Simulation summary

When gaseous InF3(NCMe) (name: (acetonitrile)trifluoroindium) is calculated with ωB97M-V//ωB97X-D3(BJ), the In 5s contribution to the orbital occupied by the extra electron in the fragmented anion is 49 %, the In 5p contribution to the orbital occupied by the extra electron in the fragmented anion is 22 %, the F 2p contribution to the orbital occupied by the extra electron in the fragmented anion is 22 %, the excess-electron orbital weight outside the occupied shells of the isolated atoms (dissociated anion) is 6 % and the excess-electron orbital RMS radius, dissociated anion is 1.8 Å.